Computed values

formula  system  theory  remark  transition level above valence band of amorphous In2O3 (+1/-1) [eV]
H_i near the a-HfO2/a-In2O3 interface  4.9 Å from interface 1 in a-In2O3, bonded to 1 O for q = +1 and to 1 In for q = -1  TASK  one site in one model; one charge is only metastable; the same calculation in HSE06 missed its lab check  3.22